First-principles data

We ran r²SCAN on a NiSi₂ contact to GaP(110) and found that its interface energy is 1.03 J/m².
When Rh2Ge on GaAs(001) is calculated with r²SCAN, the interface energy is 0.851 J/m².
When a Pt contact to CdSe(000-1) is calculated with r²SCAN, the interface energy is 0.778 J/m².
When Au on CdTe(110) is calculated with r²SCAN, the interface energy is 0.651 J/m².
When a WSi₂ contact to GaP(100) is calculated with r²SCAN, the interface energy is 1.85 J/m².
We ran r²SCAN on Ir on GaSb(001) and found that its interface energy is 0.625 J/m².
When a Pt₂Si contact to InGaP₂(110) is calculated with r²SCAN, the interface energy is 0.688 J/m².
When a PtSi contact to GaSb(110) is calculated with r²SCAN, the interface energy is 0.441 J/m².
We ran r²SCAN on Au/Ir and found that its interface energy is 1.03 J/m² and its work of separation is 2.36 J/m².
When a NiGe contact to Ga₂AsSb(001) is calculated with r²SCAN, the interface energy is 0.978 J/m².
We ran r²SCAN on a Mo contact to GaP(100) and found that its interface energy is 1.27 J/m².
When a Rh₂Ge contact to AlP(001) is calculated with r²SCAN, the interface energy is 0.675 J/m².